When an In atom (bonded to 5 O; 2.87 Å from the defect) at an O vacancy holding two H (charge +2; as one H on metal and a hydroxyl; the missing O was bonded to 1 In, 1 Ga and 2 Zn; nearest metals Zn at 1.7 Å, Ga at 2.0 Å, Zn at 2.1 Å, In at 3.0 Å and Ga at 3.4 Å) in amorphous mixed oxide of indium, gallium and zinc in the atomic proportions 3:1:2 is calculated with r²SCAN (remark: such values missed their lab check, which had only other elements; a learned potential made the glass; includes a lasting rearrangement of the glass), the nuclear quadrupole interaction constant C_Q(¹¹⁵In) is 176 MHz and the electric field gradient asymmetry parameter is 0.75.